Computed values

According to RPBE ΔSCF on r²SCAN+rVV10 geometries, a C atom (bonded to 3 H and Zn) of intact adsorbed ZnMe2 on bare Mo(110) (coverage 0.89 per nm²) (remark: not checked against measurements; at best metastable, as a reacted form is lower) has a ΔBE(C 1s) + Φ(adsorbate-free surface), relative to C coordinated to 3 H and one Zn in gaseous ZnMe2 of -1.77 eV.
At the r²SCAN ΔSCF on r²SCAN+rVV10 geometries level, a surface Ti atom (bonded to 5 O, and to Cl of the adsorbate; 1.5 Å below the adsorbate-free surface's top heavy atom) beside the adsorbed product of the step O-H* + TiCl4 → O-TiCl3* + HCl on surface-hydroxylated anatase TiO2(001) (4.7 OH_t/nm²) (adsorbate coverage of 0.78 per nm²) (remark: its lab check passed, but had no case like this; the real surface's full reconstruction is left out; its calibration, in a metal, may not carry over; the product may have lower forms; less sure, as electrons probably drifted into a level that the hole pulls down; less sure for a transition metal in a compound) shows a binding energy Eb of the titanium 2p3/2 level with respect to the vacuum level of the surface without adsorbates (calibrated to one measured line) of 463.53 eV.
According to TASK, an O vacancy with added 2 H near the interface of HfO2 on GaN(0001) (0.8 Å into the amorphous HfO2 from interface 1, the Ga face, (0001), of GaN against HfO2) (remark: one site in one model; includes a wider rearrangement of the stack; the same calculation in HSE06 missed its lab check) has an E(+2/0) − EV, with EV of GaN of 2.03 eV.
At the LC-ωPBE-D3(BJ)/SMD//B3LYP-D4 level, the wet-etch step in which aqueous H3O⁺ cleaves the Si-Si bond of the Si cluster model Si(SiH3)2F-SiH3 by acid hydrolysis (3 additional explicit water molecules, 1 M etchant, associative mechanism) (remark: this method missed its lab check; probably too high, as the hydronium must stay beside the bond) shows a ΔGRC relative to isolated reactants (T = 25 °C) of 36.8 kJ mol⁻¹, a ΔG(25 °C) for separated reactants → TS2 (2 H transfers accompanying Si–Si cleavage) of 177.4 kJ mol⁻¹ and a relative free energy of the product complex (PC) at 25 °C, with the sum of the isolated reactants set to zero of -35.5 kJ mol⁻¹.
At the G0W0@ωB97X-D3(BJ)//ωB97X-D3(BJ) level, gaseous CrO2H(NMe2) (name: (dimethylamido)hydridodioxochromium) (remark: not checked against measurements) shows a binding energy of occupied level 19, counted from the highest, with levels of like energy grouped of 28.8 eV.
At the optB86b-vdW on r²SCAN geometries level, dissolved Os in Ni2Al3 in P-3m1 (rich limits set by the pure elements or spontaneous vacancies, ignoring other compounds) (remark: the same calculation in r2SCAN missed its lab check; this route is in doubt) shows an activation energy for Al-vacancy-mediated diffusion at equilibrium under Ni-rich conditions, referenced to the most stable site of 3.33 eV and an equilibrium activation energy for diffusion by the Al vacancy mechanism, relative to its most stable site (Al-rich limit) of 6.93 eV.
At the r²SCAN level, an O atom (bonded to 2 Ga and 1 Zn; 3.46 Å from the defect) at interstitial H (charge +1; as a hydroxyl; nearest metals Zn at 2.2 Å, Zn at 2.5 Å, Ga at 2.7 Å, Zn at 2.7 Å and Ga at 2.8 Å) in amorphous Ga-Zn oxide (Ga:Zn = 1:1) (remark: such values missed their lab check; a learned potential made the glass; includes a lasting rearrangement of the glass) shows a NQCC C_Q for ¹⁷O of 5.56 MHz and a quadrupolar asymmetry of 0.48.
According to r²SCAN+rVV10 on r²SCAN geometries, an extra Ag atom in organosilicate glass (SiCOH) with CH2 as a quarter of its bridges (defect charge +1, ensemble average over cells) (remark: not checked against measurements; the glass is a bond-switching model) has a migration barrier over 10 Å from the lowest-energy site of 0.76 eV.
At the r²SCAN with HSE06 band edges level, a Nb_Ba center in rhombohedral TiBaO3 shows a zero-phonon line for hole capture in charge state +2 of 2.47 eV, a Franck-Condon shift dFC for capture of a hole by a center of charge +2 of 0.93 eV, a mean phonon energy ħω for hole capture at q = +2 of 67 meV, a lower-bound estimate of the Huang–Rhys parameter S for hole trapping in charge state +2 of 13.8, a classical activation energy for non-radiative capture of a hole by the defect with charge +2 of 0.64 eV and a 300 K emission peak width (FWHM) for capture of a VBM hole by the +2 charge state of 0.63 eV.
At the r²SCAN ΔSCF on r²SCAN+rVV10 geometries level, a W atom (in C10H24N3W; bonded to 3 N, and to 3 O of the surface) of the adsorbed product of the step O-H* + W(NtBu)2(NMe2)2 → O-W(NtBu)2(NMe2)* + HNMe2 on hydroxylated α-Al2O3(0001), with 15.3 bridging OH per nm² (coverage 0.73 per nm²) (remark: its lab check passed, but had no case like this; its calibration, in a metal, may not carry over; the product may have lower forms; less sure for a transition metal in a compound) shows a binding energy Eb of the tungsten 4f7/2 level with respect to the vacuum level of the surface without adsorbates (calibrated to one measured line) of 37.16 eV.
At the r²SCAN level, Re at the Mo/β-Si3N4 coincidence phase boundary, (110) plane of Mo against (0001) plane of β-Si3N4 (A = 1.05 nm² per solute, coincidence lattice of 15:2 surface meshes, azimuthal rotation 19.5°, Si3N4 strained by 3.6% and 1.5%) (remark: this method missed its lab check; an idealized interface, with no sites tried inside the Si3N4; the fracture surfaces are metastable; the parted face has a broken bond, near which the guest sits; includes a transfer of charge that parted faces wouldn't have) shows a solute-induced change in the work of separation per solute atom in the Rice-Wang model, solute on the Si3N4 side after fracture (negative = embrittling) of 0.93 eV and a shift in the work of separation per unit interface area due to segregation, for cleavage leaving the solute on Si3N4 of 0.14 J/m².
According to HSE06 ΔSCF on r²SCAN geometries, an O atom (neighbours Ga at 1.93 Å (which has 5 O), In at 2.12 Å (6 O), In at 2.27 Å (5 O), Zn at 2.31 Å (4 O); 2.5 Å from the defect) at an O vacancy with one H 2.8 Å away (charge -1; as H on metal; the missing O was bonded to 3 In; the metals nearest to the vacant site are In at 1.9 Å, In at 2.0 Å, In at 2.5 Å, In at 3.1 Å and In at 3.2 Å) in amorphous indium gallium zinc oxide with an atomic ratio of In:Ga:Zn = 4:2:3 (remark: not checked against measurements; a learned potential made the glass; metals trap two of the electrons, and in HSE06 such forms are almost never as stable as charge +1; without the cell's charged background, about 0.2 eV higher per unit of positive charge) has an O 1s BE shift vs. mean O BE of the defect-free film of -0.52 eV.
According to HSE06, a Re_Zn center in wurtzite ZnO in P63mc (charge +2, spin 3/2, about Cs symmetry, nucleus: Zn with 4 O at 1.96 to 2.07 Å, 3.47 Å from the atom with the most spin, mean of 2 alike) (remark: the isotropic part lacks core polarization) has an isotropic part of the zinc-67 hyperfine coupling of 3.50 MHz and a ⁶⁷Zn anisotropic hyperfine constant b (A∥ = a + 2b) of 0.26 MHz.
According to r²SCAN+rVV10, the band of the scissor of SiH2 bonded to Cl and Ge (one mode per cell) at the reacting site after the step SiH2Cl2(g) → SiH2Cl* + Cl* (at two bonded surface atoms (bare Si and bare Ge)) on otherwise H-covered Si(110) (1.3 nm² cell) (remark: not checked against measurements; the product may have lower forms) has a per-cell infrared absorption intensity for light polarized normal to the surface of 5.4 km/mol.
At the r²SCAN level, cubic SrTiO3 (Pm-3m) with Si on 3.7% of the Ti sites (6.2×10²⁰ cm⁻³) (periodic array of neutral dopants, at the undoped r2SCAN lattice, no spin-orbit coupling) (remark: not checked against measurements) shows a conduction band velocity renormalization v/v_undoped at the nominal Fermi level for one electron per dopant (corrected for Brillouin-zone folding) of 0.99, a Bloch character of the unfolded conduction band at the filling level for one electron per dopant atom of 90 %, a contribution of silicon orbitals to the conduction band at the hypothetical Fermi surface for one electron per dopant of 0.0 % and a replaced-atom character of the undoped conduction band at the energy corresponding to a filling of one electron per dopant of 3.6 %.
At the r²SCAN ΔSCF on r²SCAN+rVV10 geometries level, a surface O atom (bonded to 3 Zr; 2.6 Å below the adsorbate-free surface's top heavy atom) beside reacted MoO2Cl2 (split into ClMoO2 (on O and Zr) and Cl (on Zr)) on bare monoclinic ZrO2(001) (coverage 0.93 per nm²) (remark: its lab check passed, but had no case like this; the surface is metastable, as it has a lower form; other products may be lower) shows a binding energy Eb of the oxygen 1s level with respect to the vacuum level of the surface without adsorbates (calibrated to one measured line) of 535.37 eV, a XPS chemical shift of O 1s from the substrate component of -0.31 eV, a ΔBE_initial(O 1s) vs. substrate peak of -0.28 eV and a final-state (screening) contribution to the O 1s binding energy shift from the substrate line of -0.03 eV.
According to PBE0-D3(BJ)//ωB97X-D3(BJ), gaseous W(CO)4(NCMe) (name: (acetonitrile)tetracarbonyltungsten) (remark: not checked against measurements; the ion may have a lower form) has an adiabatic electron affinity EA_ad of 1.60 eV.
At the HSE06 on r²SCAN+rVV10 geometries level, polar orthorhombic (Pca21) Hf0.5Zr0.5O2 with Pr on 6.25% of the cation sites and compensating vacancies on 1.56% of the O sites (stress-free, one quasi-random Hf15Zr15Pr2O63 cell, uniform polarization reversal with the polar and spacer layers swapping roles) (remark: not checked against measurements; the saddle didn't fully converge; the band's highest image may be no saddle; may be too low, as this method's own top may lie elsewhere; another path to the same state is lower) shows an energy barrier to polarisation reversal, ΔEb of 49.7 meV per formula unit.
According to PBE0-D3(BJ)/SMD//B3LYP-D4, the splitting of the Si–Si bond of the SiGe model cluster Si(OH)3-Si(SiH3)(GeH3)2 in water with HF2⁻ as the etching species (3 additional explicit water molecules, 1 M etchant, associative mechanism) (remark: this method missed its lab check) has a relative free energy of the product complex (PC) at 25 °C, with the sum of the isolated reactants set to zero of -76.6 kJ mol⁻¹.
At the r²SCAN on r²SCAN+rVV10 geometries level, an Al atom (bonded to 2 C and Cl, and to F of the surface) of intact adsorbed AlMe2Cl on amorphous SiO2 with 4.1 F per nm² (coverage 0.69 per nm²) (remark: one small patch, and a learned potential made the glass; the surface is metastable, as it has a lower form; at best metastable, as a reacted form is lower) shows a Bader charge on Al in the ground state of 2.31 e, a final-state Bader charge of Al, including the core-hole charge of 2.40 e and a ΔN_Bader of the adsorbate (core-hole state minus ground state, overestimates charge transfer) of 0.08.
According to HSE06, a nearest-neighbor Ca_Ga–V_Ga pair in hexagonal GaN (spin-polarized, total moment 0 μB at charge state 0 and 1 μB at charge state -1) (remark: such energies were too low in their lab check) has an Eem for electron capture at q = 0 (vertical, if radiative) of 0.49 eV, an E_opt (vertical), electron photoionization to the conduction band from charge -1 of 2.46 eV, a vertical photoluminescence energy for hole capture at charge -1 of 0.75 eV and a vertical optical transition energy for hole ionization at q = 0 of 2.73 eV.
According to r²SCAN ΔSCF, a nearest-neighbor In_Zn–V_Se pair in cubic ZnSe (charge -1, atom: Zn with 1 Zn at 2.48 Å and 3 Se at 2.51 to 2.90 Å, 2.0 Å from the defect) (remark: such values missed their lab check, which had only other elements) has a ΔBE(Zn 2p) vs. defect-free bulk of -0.75 eV, an initial-state contribution to the Zn 2p core-level shift relative to the perfect crystal of -0.52 eV and a core-hole screening component of the zinc 2p XPS chemical shift vs. the defect-free crystal of -0.23 eV.
According to rev-vdW-DF2//r²SCAN+rVV10, OH on fluorinated MgO(111) carrying 13.1 bridge-bonded F per nm² (undissociated, 1.09 molecules/nm²) (remark: not checked against measurements) has an adsorption energy (negative if bound) of -0.10 eV.
At the PBEsol on r²SCAN geometries level, N on O's site (1.4 Å outside the electrode's outer plane; nearest its centre are N at 0.0 Å, Mo at 2.1 Å and Mo at 2.1 Å) in a stack of monoclinic HfO2(010) between Mo(110) electrodes (remark: atoms' shifts narrowly missed their lab check; one small model of the interface) shows a defect-induced O 1s core-level binding energy shift (initial-state approximation, single atom at 2.7 Å from the defect centre, higher-valued of 2 groups there) of 0.13 eV, a defect-induced initial-state O 1s core-level shift for one atom 2.9 Å from the defect center of 0.11 eV, a defect-induced initial-state O 1s core-level shift for one atom 3.0 Å from the defect center of -0.06 eV, a defect-induced initial-state O 1s core-level shift for one atom 3.5 Å from the defect center of -0.05 eV, a mean initial-state Mo 3d core-electron binding energy shift (ΔCEBE) induced by the defect on 2 atoms lying 3.6 Å from its centre of -0.02 eV and a defect-induced initial-state Mo 3d core-level shift for one atom 3.7 Å from the defect center of -0.01 eV.